Calculations on parkerite-type Rh$_{3}$Bi$_{2}$Se$_{2}$ with DFT-r2SCAN yield a N(E) within ~0.4 eV of E$_{F}$ of 0.469 states/eV per atom.
With DFT-HSE06, we obtain for the (100) facet of Ba$_{2}$CdP$_{2}$ (space group Cmc2$_{1}$) (slab thickness = 6.7 Å) a theoretical direct gap E$_{g}$,dir of 1.351 eV.